Calculated properties

1. orthorhombic Ag2SO2 (No. 43): TM (remark: doubtful: it includes the strain energy of another functional's geometry) mixing enthalpy with respect to Fdd2 Ag2O3 and Fdd2 Ag2S3 40.82 meV per atom